DFT results

Calculations on Nb3LiO8 (#15) with r²SCAN yield a phonon contribution to the Helmholtz free energy (T = 50 K) of 70 meV atom⁻¹, a phonon contribution to the Helmholtz free energy (T = 100 K) of 69 meV atom⁻¹, a phonon contribution to the Helmholtz free energy (T = 200 K) of 61 meV atom⁻¹, a phonon contribution to the Helmholtz free energy (T = 298 K) of 46 meV atom⁻¹, a phonon contribution to the Helmholtz free energy (T = 600 K) of -36 meV atom⁻¹ and a phonon contribution to the Helmholtz free energy (T = 1000 K) of -200 meV atom⁻¹. Calculations on Sc3FeC4 (Immm) with r²SCAN yield a phonon contribution to the Helmholtz free energy (T = 50 K) of 77 meV atom⁻¹, a phonon contribution to the Helmholtz free energy (T = 100 K) of 76 meV atom⁻¹, a phonon contribution to the Helmholtz free energy (T = 200 K) of 70 meV atom⁻¹, a phonon contribution to the Helmholtz free energy (T = 298 K) of 58 meV atom⁻¹, a phonon contribution to the Helmholtz free energy (T = 600 K) of -14 meV atom⁻¹ and a phonon contribution to the Helmholtz free energy (T = 1000 K) of -164 meV atom⁻¹. Calculations on InMnY3S7 (#173) with r²SCAN yield a phonon contribution to the Helmholtz free energy (T = 50 K) of 35 meV atom⁻¹, a phonon contribution to the Helmholtz free energy (T = 100 K) of 32 meV atom⁻¹, a phonon contribution to the Helmholtz free energy (T = 200 K) of 14 meV atom⁻¹, a phonon contribution to the Helmholtz free energy (T = 298 K) of -13 meV atom⁻¹, a phonon contribution to the Helmholtz free energy (T = 600 K) of -140 meV atom⁻¹ and a phonon contribution to the Helmholtz free energy (T = 1000 K) of -367 meV atom⁻¹. Calculations on A15 Ta3Sb with r²SCAN yield a phonon contribution to the Helmholtz free energy (T = 50 K) of 26 meV atom⁻¹, a phonon contribution to the Helmholtz free energy (T = 100 K) of 22 meV atom⁻¹, a phonon contribution to the Helmholtz free energy (T = 200 K) of 1 meV atom⁻¹, a phonon contribution to the Helmholtz free energy (T = 298 K) of -32 meV atom⁻¹, a phonon contribution to the Helmholtz free energy (T = 600 K) of -175 meV atom⁻¹ and a phonon contribution to the Helmholtz free energy (T = 1000 K) of -424 meV atom⁻¹. Calculations on In2GeS4 (#62) with r²SCAN yield a phonon contribution to the Helmholtz free energy (T = 50 K) of 34 meV atom⁻¹, a phonon contribution to the Helmholtz free energy (T = 100 K) of 29 meV atom⁻¹, a phonon contribution to the Helmholtz free energy (T = 200 K) of 10 meV atom⁻¹, a phonon contribution to the Helmholtz free energy (T = 298 K) of -19 meV atom⁻¹, a phonon contribution to the Helmholtz free energy (T = 600 K) of -151 meV atom⁻¹ and a phonon contribution to the Helmholtz free energy (T = 1000 K) of -386 meV atom⁻¹. With r²SCAN, we obtain for CsK2ScP2O8 (#164) a phonon contribution to the Helmholtz free energy (T = 50 K) of 75 meV atom⁻¹, a phonon contribution to the Helmholtz free energy (T = 100 K) of 73 meV atom⁻¹, a phonon contribution to the Helmholtz free energy (T = 200 K) of 61 meV atom⁻¹, a phonon contribution to the Helmholtz free energy (T = 298 K) of 41 meV atom⁻¹, a phonon contribution to the Helmholtz free energy (T = 600 K) of -53 meV atom⁻¹ and a phonon contribution to the Helmholtz free energy (T = 1000 K) of -232 meV atom⁻¹. With r²SCAN, we obtain for LiGe2N3 (#36) a phonon contribution to the Helmholtz free energy (T = 50 K) of 85 meV atom⁻¹, a phonon contribution to the Helmholtz free energy (T = 100 K) of 85 meV atom⁻¹, a phonon contribution to the Helmholtz free energy (T = 200 K) of 79 meV atom⁻¹, a phonon contribution to the Helmholtz free energy (T = 298 K) of 68 meV atom⁻¹, a phonon contribution to the Helmholtz free energy (T = 600 K) of 1 meV atom⁻¹ and a phonon contribution to the Helmholtz free energy (T = 1000 K) of -141 meV atom⁻¹. With r²SCAN, we obtain for AgTeF6 (#225) a phonon contribution to the Helmholtz free energy (T = 50 K) of 35 meV atom⁻¹, a phonon contribution to the Helmholtz free energy (T = 100 K) of 29 meV atom⁻¹, a phonon contribution to the Helmholtz free energy (T = 200 K) of 8 meV atom⁻¹, a phonon contribution to the Helmholtz free energy (T = 298 K) of -24 meV atom⁻¹, a phonon contribution to the Helmholtz free energy (T = 600 K) of -164 meV atom⁻¹ and a phonon contribution to the Helmholtz free energy (T = 1000 K) of -407 meV atom⁻¹. With r²SCAN, we obtain for ZnYSbO (#129) a phonon contribution to the Helmholtz free energy (T = 50 K) of 35 meV atom⁻¹, a phonon contribution to the Helmholtz free energy (T = 100 K) of 31 meV atom⁻¹, a phonon contribution to the Helmholtz free energy (T = 200 K) of 11 meV atom⁻¹, a phonon contribution to the Helmholtz free energy (T = 298 K) of -19 meV atom⁻¹, a phonon contribution to the Helmholtz free energy (T = 600 K) of -153 meV atom⁻¹ and a phonon contribution to the Helmholtz free energy (T = 1000 K) of -389 meV atom⁻¹. Calculations on AgSn4P6O24 (#2) with r²SCAN yield a phonon contribution to the Helmholtz free energy (T = 50 K) of 91 meV atom⁻¹, a phonon contribution to the Helmholtz free energy (T = 100 K) of 89 meV atom⁻¹, a phonon contribution to the Helmholtz free energy (T = 200 K) of 81 meV atom⁻¹, a phonon contribution to the Helmholtz free energy (T = 298 K) of 66 meV atom⁻¹, a phonon contribution to the Helmholtz free energy (T = 600 K) of -10 meV atom⁻¹ and a phonon contribution to the Helmholtz free energy (T = 1000 K) of -163 meV atom⁻¹. With r²SCAN, we obtain for CoP2 (#14) a phonon contribution to the Helmholtz free energy (T = 50 K) of 61 meV atom⁻¹, a phonon contribution to the Helmholtz free energy (T = 100 K) of 60 meV atom⁻¹, a phonon contribution to the Helmholtz free energy (T = 200 K) of 54 meV atom⁻¹, a phonon contribution to the Helmholtz free energy (T = 298 K) of 40 meV atom⁻¹, a phonon contribution to the Helmholtz free energy (T = 600 K) of -42 meV atom⁻¹ and a phonon contribution to the Helmholtz free energy (T = 1000 K) of -206 meV atom⁻¹. Calculations on HfCrAgS4 (#74) with r²SCAN yield a phonon contribution to the Helmholtz free energy (T = 50 K) of 38 meV atom⁻¹, a phonon contribution to the Helmholtz free energy (T = 100 K) of 34 meV atom⁻¹, a phonon contribution to the Helmholtz free energy (T = 200 K) of 17 meV atom⁻¹, a phonon contribution to the Helmholtz free energy (T = 298 K) of -10 meV atom⁻¹, a phonon contribution to the Helmholtz free energy (T = 600 K) of -134 meV atom⁻¹ and a phonon contribution to the Helmholtz free energy (T = 1000 K) of -357 meV atom⁻¹.